Simulation summary

Q: What does PET-MAD-S 1.6 (machine-learned potential) give for Sr4BiBr5 (No. 12)?
A: The minimum optical phonon frequency ω_min at the Γ point (imaginary modes negative) is 30.72 cm^-1.

Task: estimate the DFT (r2SCAN) result for Ti2CrIr2NiIn2 (No. 115) (remark: doubtful).
Answer: minimum optical phonon frequency ω_min at the Γ point (imaginary modes negative) 35.33 cm^-1

Task: estimate the SevenNet-0 (machine-learned potential) result for YAgSe2 (No. 113).
Answer: minimum optical phonon frequency ω_min at the Γ point (imaginary modes negative) 30.18 cm^-1

Task: estimate the DFT (LDA) result for K2TeCl4I2 (No. 139).
Answer: minimum optical phonon frequency ω_min at the Γ point (imaginary modes negative) -64.14 cm^-1